Simulation summary

β-Si3N4(0001) with 6.0 NH2 and 6.0 NH per nm², after adding 1.3 HF per nm², recoil ejection of HF from the surface, kick along the outward normal to the group HF as a whole, which has no covalent bonds to the surface and whose F lies 0.94 Å below the highest atom, 1.50 nm² cell at 0 K, one trajectory after a recoil of 1.511 eV by r²SCAN molecular dynamics (remark: may be off, as the trajectory didn't conserve energy well) -> force on the HF group directed back towards the surface at 139.16 fs 0.09 eV/Å, force on the HF group directed back towards the surface at 165.68 fs 0.07 eV/Å